{"formula": "a-Si₃N₄ with 4.3 NH₂/nm² and 4.3 NH/nm²", "case": "reaction N-H* + HfCl4 → N-HfCl3* + HCl at a full inhibitor layer of acetylacetone (enol) (bound by Hacac + NH2* → C5H7O2* + NH3; 3.4 per nm²), less one molecule per cell,, 1.16 nm² cell", "xc": "HSE06-D3(BJ)//r2SCAN+rVV10", "remark": "not checked against measurements; from a constrained structure, not a true saddle; its edge-sharing tetrahedra may be unusually reactive; one patch of a glass that a learned potential made; the slab has a lower form", "transition-state energy relative to the separated reactants [eV]": -0.25, "activation barrier from the adsorbed state [eV]": 1.28, "change in transition-state energy on inhibition, inhibited minus uninhibited, most favourable site on each surface [eV]": 1.24}
{"formula": "amorphous SiO₂ with 4.1 OH/nm²", "case": "reaction [C4H7O2]* + MoCl5 → Cl* + [C4H7O2]MoCl4 at a full inhibitor layer of butanoic acid (bound by nPrCOOH + OH* → C4H7O2* + H2O; 3.4 per nm²), 1.45 nm² cell", "xc": "HSE06-D3(BJ)//r2SCAN+rVV10", "remark": "not checked against measurements; an unconfirmed saddle; one patch of a glass that a learned potential made; the slab has a lower form", "transition-state energy relative to the separated reactants [eV]": 0.73, "activation barrier from the adsorbed state [eV]": 2.05}